Calculated properties

RbTlF4 [Pbcm]; HSE06; electronic part of the relative permittivity (εel): 2.26; refraction index: 1.50; optical birefringence: 0.006; reflectivity below the band gap: 0.041; electronic dipole polarizability: 7.71 Å³ per formula unit